## Ba2SrFeO6 (barium strontium iron oxide) [I4/m, #87], (100) face, 8.8 Å slab
DFT-PBEsol results
mean nearest-neighbour (NN) spacing: 2.057 Å
vertical distance between the film's topmost and bottommost nuclei: 8.245 Å
shortest interatomic distance d_min: 1.707 Å

## Y4ZnPdAu2Al8 [Cm, #8]
PET-MAD-S 1.6 (machine-learned potential) results
formation energy from the elements: -0.70 eV/atom

## Ba3CrO5 (barium chromium oxide) [I4/mcm, #140]
r²SCAN+rVV10 results
maximum site-projected spin moment: 1.563 Bohr magnetons

## W-Pt-Zn compound WPt5Zn4 [P4/mmm, #123], (101) face, 5.5 Å slab
hybrid DFT (HSE06) results
density of states N(E) averaged over approximately EF ± 0.2 eV: 0.324 states/eV per atom

## La-Pd-Sn compound La4PdSn3 [Pmm2, #25], neutral Sn vacancy (V(Sn)) (site 3 of 3), 32-atom host supercell, chemical potentials taken from the elemental phases
PET-OMAD-S (machine-learned potential) results
E_f: 2.04 eV

## Zr4RuAlC2 (zirconium ruthenium aluminum carbide) [P-6m2, #187]
DFT-PBEsol results
remark: without LO-TO splitting
highest Γ-point phonon frequency: 558 1/cm

## GeO (germanium(II) oxide), 2D sheet
r²SCAN+rVV10 results
electron affinity: 2.92 eV

## Cd3Ga2GeO8 [Cm], neutral O vacancy (site 5 of 8), 28-atom cell, from the pure elements
DFT-PBEsol results
E_f: 2.82 eV

## Zr5Te6 (zirconium telluride) [P-3m1, #164], Ti substituting for Zr (Ti(Zr)) (site 4 of 4), sublattice concentration 1/15
SOGGA results
substitution energy: 0.54 eV

## GaAl4As5 [I-4m2], (100) surface, 8.0 Å film
PET-OMAD-S (machine-learned potential) results
surface formation energy: 0.75 J m-2

## RuCd2C6N6 [P-31m, #162], P substituting for N (P(N)), sublattice concentration 1/18
GW (G₀W₀@r²SCAN) results
calculated maximum gap around the Fermi energy: 3.804 eV
calculated gap between the highest occupied and lowest unoccupied levels: 3.804 eV

## W-Ag compound W3Ag [Immm, #71]
PET-OMat-S (machine-learned potential) results
lowest q = 0 optical phonon frequency ν_opt (minus sign if imaginary): 83.84 1/cm